Computed values

compound & symmetry & case & theory & remark & result & experimental value \\
\hline
R-niobia & - & (010)-oriented surface, 5.7 Å film & HSE06 & - & calculated energy gap 4.1 eV & Nb2O5 (phase not stated): band gap 3.4 eV (n-type) \\
trigonal Pt$_4$Se$_7$Te & P3m1, #156 & Cl atom occupying a Se lattice site ($\mathrm{Cl_{Se}}$) (site 1 of 7), 1 in 21 & HSE06+D3(BJ) & doubtful: it includes the strain energy of another functional's geometry & substitutional energy 0.8 eV & - \\
tetragonal Rb$_2$PBr$_5$ & I4mm, #107 & - & r2SCAN & - & m$_e$* 0.63 m₀ & - \\
TbNi2Ge2 & I4/mmm & - & HSE03 & - & calculated energy gap 0.0 eV & - \\
hafnium disulphide & - & As atom occupying a S lattice site ($\mathrm{As_{S}}$) in a sheet, 1 in 24 & r2SCAN & - & unit-cell edge length a 3.633 Å; thickness d from the bottommost to the topmost atom 3.120 Å; ⟨d⟩ from the doped site to its 3 NNs 2.674 Å; areal strain based on area per atom -0.322 % & - \\
tetragonal La$_2$CaAs$_2$ & P4/mbm, #127 & (100)-oriented surface, 4.0 Å film & r2SCAN+D3(BJ) & - & specific surface energy 1.4 J/m2 & - \\
tetragonal SnCdPb$_2$Te$_4$ & P4mm, #99 & (110)-oriented surface, 12.6 Å film & r2SCAN & - & electron affinity (EA) 4.2 eV & - \\
monoclinic In$_8$Rh$_4$Ir$_2$SrBa & P2/m, #10 & - & HSE06 & - & electronic DOS in a window of about ±0.4 eV centered on the Fermi energy 0.401 states/eV per atom; BaIrRh$_2$In$_4$–SrIrRh$_2$In$_4$ mixing energy (R-3m endmembers as reference) 0.788 meV per atom & - \\
Ta6OsRu & P4/mmm & - & mBEEF & - & electronic DOS in a window of about ±0.4 eV centered on the Fermi energy 0.530 states/eV per atom & - \\
rhombohedral ZrHfCS & R3m, #160 & neutral Zr on the Hf site ($\mathrm{Zr_{Hf}}$), 28-atom cell & r2SCAN+SOC & doubtful & electronic DOS in a window of about ±0.4 eV centered on the Fermi energy 0.157 states/eV per atom & - \\
cubic CuBaAs & P2$_1$3, #198 & (001)-oriented surface, 13.2 Å film & HSEsol & - & electron affinity (EA) 1.9 eV & - \\
cassiterite (stannic oxide) & - & Te atom occupying a Sn lattice site ($\mathrm{Te_{Sn}}$), 1 in 8 & r2SCAN & - & unit-cell edge length a 4.793 Å; c 3.234 Å; ⟨d⟩ from the doped site to its 6 NNs 2.143 Å; lattice volume change on a per-atom basis 2.470 % & - \\
Ga7CuTe9 & P1 & far pair & PBEsol & - & calculated largest energy gap near the Fermi level 0.618 eV; calculated HOMO-LUMO gap 0.618 eV & - \\
Sn4Si3Ge5 & Cm & - & BEEF-vdW & - & electronic DOS in a window of about ±0.4 eV centered on the Fermi energy 0.099 states/eV per atom & - \\
Zr3Ir2PdAl3 & P-62m & - & WC & - & electronic DOS in a window of about ±0.4 eV centered on the Fermi energy 0.447 states/eV per atom & - \\
pyrite-type SiN$_2$ & - & Cu atom occupying a Si lattice site ($\mathrm{Cu_{Si}}$), 1 in 8 & LDA & doubtful: it includes the strain energy of another functional's geometry & substitutional energy 5.6 eV & - \\
hexagonal Zn$_2$IrY$_3$Mg$_3$ & P-62m, #189 & (10-10)-oriented surface, 6.2 Å film & HSE06 & doubtful: it includes the strain energy of another functional's geometry & specific surface energy 1.1 J/m2 & - \\
rhombohedral In$_2$Ti$_2$N & R-3m, #166 & - & r2SCAN & - & E$_{form}$ -0.9 eV per atom & - \\
rhombohedral Pd$_4$CuO$_8$ & R3m, #160 & - & LDA & doubtful: it includes the strain energy of another functional's geometry & E$_{form}$ -0.6 eV per atom & - \\
monoclinic RhZnLa$_2$O$_6$ & P2$_1$/c, #14 & (010)-oriented surface, 8.5 Å film & PBEsol & - & WF 5.0 eV & - \\
tetragonal PtRh$_2$Mg & P4/mmm, #123 & Ru atom occupying a Rh lattice site ($\mathrm{Ru_{Rh}}$), 1 in 16 & PBEsol & - & substitutional energy 0.7 eV & - \\
orthorhombic SnPb$_2$S$_3$ & Pmmn, #59 & (010)-oriented surface, 18.6 Å film & HISS & - & electron affinity (EA) 2.9 eV & - \\
tetragonal CdPt$_{10}$SbSi$_2$ & I4/mmm, #139 & - & HSE06 & - & electronic DOS in a window of about ±0.4 eV centered on the Fermi energy 0.208 states/eV per atom; G$_{Hill}$ 75.79 GPa; VRH-averaged elastic modulus E 203.9 GPa; highest Γ-point phonon frequency of the simulation cell 376.1 cm^-1; Pt$_5$CdSi–Pt$_5$SbSi mixing energy (P4/mmm endmembers as reference) -52.94 meV per atom; Poisson's ratio from the Hill-averaged bulk and shear moduli 0.345 & - \\
orthorhombic Ti$_6$CO$_2$ & Pnnm, #58 & (001)-oriented surface, 17.8 Å film & HSE06 & - & calculated energy gap 0.0 eV & - \\
orthorhombic CrTlO$_2$Cl$_2$ & Pmm2, #25 & free-standing 2D crystal, 1 layer & HSE06 & doubtful & ionization potential 8.0 eV & - \\
orthorhombic K$_2$TeI$_2$Br$_2$ & Fmmm, #69 & - & TM & - & orientationally averaged effective hole mass (harmonic average) 1.677 m₀; K$_2$TeI$_4$–K$_2$TeBr$_4$ mixing energy (I4/mmm endmembers as reference) -8.645 meV per atom & - \\
triclinic Al$_2$Cu$_8$AgPt & P1, #1 & Li atom occupying an Ag lattice site ($\mathrm{Li_{Ag}}$), 1 in 4 & r2SCAN & - & electronic DOS in a window of about ±0.4 eV centered on the Fermi energy 0.267 states/eV per atom & - \\
trigonal Sn$_3$Ga$_3$Au$_4$ & P3m1, #156 & Cd atom occupying a Ga lattice site ($\mathrm{Cd_{Ga}}$) (site 1 of 3), 16.7% Cd & HSE06 & - & electronic DOS in a window of about ±0.4 eV centered on the Fermi energy 0.306 states/eV per atom & - \\
tetragonal ZnBa$_2$ & I4/mmm, #139 & Mg atom occupying a Zn lattice site ($\mathrm{Mg_{Zn}}$), 1 in 9 & r2SCAN+rVV10+SOC & - & electronic DOS in a window of about ±0.4 eV centered on the Fermi energy 0.932 states/eV per atom & - \\
tetragonal AlIn$_2$PAs$_2$ & I-4m2, #119 & (100)-oriented surface, 6.2 Å film & r2SCAN & - & ionization potential 5.3 eV & - \\
triclinic Pb$_6$SSe$_4$Te & P1, #1 & neutral Se-site vacancy ($\mathrm{V_{Se}}$) (site 2 of 4), 36-atom cell & HISS & - & calculated largest energy gap near the Fermi level 0.633 eV; calculated HOMO-LUMO gap 0.633 eV & - \\
trigonal GaCaLiF$_6$ & P312, #149 & neutral F self-interstitial ($\mathrm{F_{i}}$), 27-atom cell & PBEsol & - & total magnetic moment per cell 1 Bohr magnetons; maximum atom-resolved spin moment 0.554 Bohr magnetons & - \\